Simulation summary

r²SCAN gives monoclinic Ca₃Mg₇Pt₄ in C2/m, monoclinic an Im ε_inter at ħω = 0.5 eV of 78, an Im ε_inter at ħω = 0.75 eV of 59, an Im ε_inter at ħω = 1 eV of 41, an Im ε_inter at ħω = 1.25 eV of 32, an Im ε_inter at ħω = 1.5 eV of 24 and an Im ε_inter at ħω = 2 eV of 14.

r²SCAN gives monoclinic RhIr₂Zn in C2/m, monoclinic an Im ε_inter at ħω = 3 eV of 17 and an Im ε_inter at ħω = 5 eV of 6.5.